{"formula": "rutile (TiO2)", "case": "molybdenum substitutional on titanium (Mo_{Ti}), charge 0, spin 1, about C2h symmetry, nucleus: O with 2 Ti at 1.89 to 1.95 Å and 1 Mo at 2.05 Å, 2.05 Å from the atom with the most spin, mean of 2 alike", "xc": "HSE06 hybrid DFT", "remark": "the sign means little, as η is near 1", "quadrupole coupling eQVzz/h of ¹⁷O [MHz]": 2.16, "field-gradient asymmetry η": 0.95}
{"formula": "indium gallium oxide (amorphous, 1 In per 2 Ga)", "case": "O atom (bonded to 1 In and 2 Ga; 3.16 Å from the defect) (the higher in coupling of 2 such) at interstitial H (charge +1; as a hydroxyl; nearest metals Ga at 2.5 Å, In at 2.9 Å, In at 2.9 Å, Ga at 3.0 Å and Ga at 3.2 Å)", "xc": "HSE06 on r2SCAN geometries", "remark": "such values missed their lab check; a learned potential made the glass; the structure isn't a minimum in HSE06", "quadrupole coupling C_Q of ¹⁷O [MHz]": 5.42}